Simulation summary

ScVIr2Sb2 (space group I-42d, no. 122) | DFT-r2SCAN | magnetic moment: 0.00 μB/atom
AgAuAs2Te2 (space group P21/c, no. 14) | r2SCAN+rVV10 | magnetic moment: 0.00 μB/atom
Lu3Se4 (space group C2/m, no. 12) | r2SCAN+rVV10 | magnetic moment: 0.00 μB/atom
Rh2SiAsPTe (space group P21, no. 4) | HSEsol | magnetic moment: 0.00 μB/atom
TlBiTeSe (space group R3m, no. 160) | HSE06+D3 | magnetic moment: 0.00 μB/atom
Fe5RuBe4Si6 (space group I4/mmm, no. 139) | DFT-r2SCAN | magnetic moment: 0.00 μB/atom
Zr3B2C2 (space group R-3m) | DFT-PBEsol | magnetic moment: 0.00 μB/atom
OsGeSi (space group P4mm, no. 99) | DFT-PBEsol | magnetic moment: 0.00 μB/atom
aluminum oxide (space group Pbam, no. 55) | DFT-r2SCAN | magnetic moment: 0.00 μB/atom
Na6Bi2Mg2HgCdO12 (space group P2, no. 3) | DFT-r2SCAN | magnetic moment: 0.00 μB/atom
Be5Te3Se2 (space group I-4m2, no. 119) | DFT-r2SCAN | magnetic moment: 0.00 μB/atom
Na4CaPd (space group Cmcm) | DFT-r2SCAN | magnetic moment: 0.00 μB/atom